First-principles data

tetragonal HfZr<sub>3</sub>O<sub>8</sub> [P-4m2, tetragonal], under uniaxial strain of -3% in the [110] direction, other dimensions fixed; PET-MAD-S 1.6 (machine-learned potential); strain energy 15.27 meV/atom; uniaxial normal stress (compression negative) -14.89 GPa
rhombohedral Co<sub>4</sub>GeSi<sub>3</sub> [R3, rhombohedral], +0.5% [0001] uniaxial strain; GFN1-xTB (tight binding); strain energy 0.126 meV/atom; uniaxial normal stress (compression negative) 0.767 GPa
Ga2AlP3 [P3m1], +2.4% uniaxial strain along [1-100], other dimensions held; PBE; strain energy 5.687 meV/atom; uniaxial normal stress (compression negative) 3.525 GPa
SnSiO4 [P2], +1% uniaxial strain along [010]; PET-OMat-S (machine-learned potential); strain energy 0.161 meV/atom; uniaxial normal stress (compression negative) 0.325 GPa